Calculated properties

CH2NH2* dissociation into CH2* + NH2* on the silicon-terminated (210) surface of HfSi (b < c < a setting) by RPBE//rev-vdW-DF2 → energy barrier for the surface reaction from the adsorbed initial state 0.97 eV
CH3F on CsCl-structured RuSi(110), mixed Ru/Si termination by optB88-vdW//rev-vdW-DF2 (remark: the same calculation in rev-vdW-DF2 missed its lab check on binding energies) → ΔG_ads (harmonic approximation, 200 °C, 10 Pa) 0.74 eV, ΔG_ads (harmonic approximation, 300 °C, 10 Pa) 0.93 eV, ΔG_ads (harmonic approximation, 400 °C, 10 Pa) 1.12 eV
amorphous Si3N4, surface groups: 4.3 NH2/nm² + 4.3 NH/nm², reaction N-H* + SiMe3(NEt2) → N-SiMe3* + HNEt2 (SiMe3(NEt2) = (diethylamino)trimethylsilane), 1.16 nm² supercell by HSE06-D3(BJ)//r²SCAN+rVV10 (remark: not checked against measurements; its edge-sharing tetrahedra may be unusually reactive; one patch of a glass that a learned potential made; the slab has a lower form) → reaction energy with the products still adsorbed, referenced to the separated reactants -1.16 eV, reaction energy including product desorption, relative to the separated reactants -0.50 eV, reaction energy including product desorption, relative to the separated reactants, with the surface annealed -0.62 eV, byproduct desorption energy, E_des 0.66 eV
gaseous CF3CH2, name: 2,2,2-trifluoroethyl radical by binary-encounter-Bethe (BEB) theory on Hartree-Fock orbitals with an ωB97M-V threshold (remark: not checked against measurements) → electron-impact ionisation rate coefficient for Maxwellian electrons at kT = 2 eV 4e-17 m³/s, electron-impact ionisation rate coefficient for Maxwellian electrons at kT = 3 eV 3.9e-16 m³/s, electron-impact ionisation rate coefficient for Maxwellian electrons at kT = 5 eV 3.5e-15 m³/s, electron-impact ionisation rate coefficient for Maxwellian electrons at kT = 10 eV 2.6e-14 m³/s
gaseous Hf(OSi(CH3)(OSiH3)2)I3 by ωB97X-D3(BJ) → permanent electric dipole moment (μ) 1.70 D
In2O3 with an amorphous structure, O atom (bonded to 3 In; 3.85 Å from the defect) at interstitial H (charge +1; as a hydroxyl; nearest metals In at 2.5 Å, In at 2.6 Å, In at 2.7 Å, In at 2.8 Å and In at 3.0 Å) by LAK on r²SCAN geometries (remark: such values missed their lab check; a learned potential made the glass; the sign means little, as η is near 1) → ¹⁷O quadrupole coupling C_Q (eQV_zz/h) 3.74 MHz
W_3 on single-layer MoSe2 by r²SCAN+rVV10 (remark: this method missed its lab check; reactions weren't searched for, so a lower one may exist) → energy of the configuration with broken surface bonds relative to the lowest-energy intact one -2.13 eV
gaseous CH2F, name: fluoromethyl radical by ωB97X-D3(BJ) → zero-point energy 0.674 eV